- gaseous SnH2(CF3), name: dihydrido(trifluoromethyl)tin: ωB97M-V//ωB97X-D3(BJ) Sn 5p character of the vertically ionized orbital 66 %, Sn 5s character of the vertically ionized orbital 13 %, H 1s character of the vertically ionized orbital 8 %, contribution from outside the free atoms' occupied shells to the orbital emptied by vertical ionisation 5 %, r.m.s. radius of the orbital that loses an electron on vertical ionisation 1.8 Å
- gaseous SnH2(NCMe), name: (acetonitrile)dihydridotin: ωB97M-V//ωB97X-D3(BJ) Sn 5p character of the vertically ionized orbital 56 %, Sn 5s character of the vertically ionized orbital 22 %, H 1s character of the vertically ionized orbital 18 %, r.m.s. radius of the orbital that loses an electron on vertical ionisation 1.8 Å
- gaseous Sn(NMe2), name: (dimethylamido)tin: ωB97M-V//ωB97X-D3(BJ) Sn 5p character of the vertically ionized orbital 96 %, r.m.s. radius of the orbital that loses an electron on vertical ionisation 1.9 Å
- gaseous SnMe(CF3), name: methyl(trifluoromethyl)tin: ωB97M-V//ωB97X-D3(BJ) Sn 5p character of the vertically ionized orbital 42 %, Sn 5s character of the vertically ionized orbital 22 %, C 2p character of the vertically ionized orbital 20 %, F 2p character of the vertically ionized orbital 6 %, r.m.s. radius of the orbital that loses an electron on vertical ionisation 1.9 Å
- gaseous SnMe2(CF3), name: dimethyl(trifluoromethyl)tin: ωB97M-V//ωB97X-D3(BJ) Sn 5p character of the vertically ionized orbital 58 %, Sn 5s character of the vertically ionized orbital 15 %, C 2p character of the vertically ionized orbital 13 %, H 1s character of the vertically ionized orbital 5 %, r.m.s. radius of the orbital that loses an electron on vertical ionisation 1.9 Å
- gaseous Sn(NEtMe), name: (ethylmethylamido)tin: ωB97M-V//ωB97X-D3(BJ) Sn 5p character of the vertically ionized orbital 96 %, r.m.s. radius of the orbital that loses an electron on vertical ionisation 1.9 Å
- gaseous SnH2(NH3), name: amminedihydridotin: ωB97M-V//ωB97X-D3(BJ) Sn 5p character of the vertically ionized orbital 56 %, Sn 5s character of the vertically ionized orbital 23 %, H 1s character of the vertically ionized orbital 18 %, r.m.s. radius of the orbital that loses an electron on vertical ionisation 1.8 Å
- gaseous SnMe(SiH3), name: methyl(silyl)tin: ωB97M-V//ωB97X-D3(BJ) Sn 5p character of the vertically ionized orbital 48 %, Sn 5s character of the vertically ionized orbital 17 %, Si 3p character of the vertically ionized orbital 16 %, H 1s character of the vertically ionized orbital 8 %, C 2p character of the vertically ionized orbital 5 %, contribution from outside the free atoms' occupied shells to the orbital emptied by vertical ionisation 4 %
- gaseous SnH2(PMe3), name: dihydrido(trimethylphosphine)tin: ωB97M-V//ωB97X-D3(BJ) Sn 5p character of the vertically ionized orbital 56 %, Sn 5s character of the vertically ionized orbital 24 %, H 1s character of the vertically ionized orbital 14 %, r.m.s. radius of the orbital that loses an electron on vertical ionisation 1.9 Å
- gaseous SnH2(PH3), name: dihydrido(phosphine)tin: ωB97M-V//ωB97X-D3(BJ) Sn 5p character of the vertically ionized orbital 55 %, Sn 5s character of the vertically ionized orbital 24 %, H 1s character of the vertically ionized orbital 18 %, r.m.s. radius of the orbital that loses an electron on vertical ionisation 1.8 Å
- gaseous SnMeF2, name: difluoro(methyl)tin: ωB97M-V//ωB97X-D3(BJ) Sn 5p character of the vertically ionized orbital 34 %, Sn 5s character of the vertically ionized orbital 26 %, C 2p character of the vertically ionized orbital 18 %, F 2p character of the vertically ionized orbital 13 %, contribution from outside the free atoms' occupied shells to the orbital emptied by vertical ionisation 5 %, r.m.s. radius of the orbital that loses an electron on vertical ionisation 1.8 Å
- gaseous SnH2Cl, name: chlorodihydridotin: ωB97M-V//ωB97X-D3(BJ) Sn 5p character of the vertically ionized orbital 55 %, Sn 5s character of the vertically ionized orbital 16 %, H 1s character of the vertically ionized orbital 13 %, Cl 3p character of the vertically ionized orbital 12 %, contribution from outside the free atoms' occupied shells to the orbital emptied by vertical ionisation 4 %, r.m.s. radius of the orbital that loses an electron on vertical ionisation 1.8 Å